Calculated properties

formula, symmetry, system, theory, remark, result
Cd₆S₃Se₂Te, R3m, -, Stillinger-Weber (force field), -, elastic constant C44 30.31 GPa; Poisson's ratio (Hill average) 0.254; longitudinal speed of sound in a polycrystal 4.261 km/s; transverse speed of sound in a polycrystal 2.446 km/s; elastic Debye temperature 269.2 K
ZrAl3, R-3m, -, HSEsol, -, density of states within about 0.4 eV of the Fermi level 0.338 states/eV per atom
SbNO, I2₁2₁2₁, -, r²SCAN, without LO-TO splitting, top optical phonon 866 cm-1
AuGeAs₂, C2/m, at 20 GPa, HSE, doubtful, mean Fermi velocity 10.81 10⁵ m/s
SrCdO₂, R3̄m, -, HSE, doubtful, hole mass (harmonic mean over directions) 0.961 m_e
RbH₂I, Pmmn, on the lattice of CsH2I, HSE06+D3, -, computed smallest direct gap 5.268 eV
In6Se3S, Pm, -, HISS, -, computed band gap 0.00 eV
WCu₂Ni, Pmmm, -, PET-OMat-S (machine-learned potential), -, energy of formation 0.25 eV/atom
ordered Mg₀.₅Zn₀.₅O, P3m1, 4 + 4 superlattice, PET-MAD-S 1.6 (machine-learned potential), -, volume 11.8 Å³/atom
BaSb₂O₄, R3̄m, -, HSE06+D3, -, computed smallest direct gap 3.508 eV
laitakarite (Bi₄Se₃), R3̄m, +2% biaxial strain in the (0001) plane, LDA, -, computed band gap 0.00 eV
Nb₂GaP, R3̄m, on the lattice of Zr2GaP, WC, -, density of states within about 0.2 eV of the Fermi level 0.708 states/eV per atom; mean Fermi velocity 3.541 10⁵ m/s
Ga₂AlP₂As, Imm2, -, PET-OMAD-S (machine-learned potential), -, energy of formation -0.41 eV/atom
In2GaTe3, P-3m1, +1% biaxial strain in the (0001) plane, r²SCAN, -, strain normal to the (0001) plane -1.119 %
Ni₂TaPO₇, Cm, -, HSE, not the ground state; without LO-TO splitting, top optical phonon 1118 cm-1
Sr2Cr3As2O2, I-4m2, at 12 GPa, LDA+U, -, net moment 0.34 μB/atom
ordered CaSnSb₀.₅P₀.₅, P4mm, -, HSE03, -, computed band gap 0.00 eV
MoRh₂Zn, Pmmm, -, r²SCAN, -, energy of formation -0.26 eV/atom
K₃GeSe₃, C2/m, -2.4% biaxial strain in the (010) plane, evGW@r2SCAN, -, computed smallest direct gap 4.205 eV
GaAl₂B₂N₅, R3m, -, r²SCAN, -, mean electron mass 0.41 m_e
ordered AlAs₀.₈Sb₀.₂, Imm2, -, LDA, doubtful: it includes the strain energy of another functional's geometry, energy of formation -0.41 eV/atom
P (elemental phosphorus), P2/m, -0.5% uniaxial strain along [010], r2SCAN+D3(BJ), -, lowest optical phonon at the zone centre (negative if imaginary) 160.2 cm⁻¹
RbLiZnF6, P312, on the lattice of RbLiHgF6, LDA, -, density of states within about 0.2 eV of the Fermi level 1.534 states/eV per atom
A15 V₃Au, -, -, GGA-PBEsol, without LO-TO splitting, top optical phonon 238 cm-1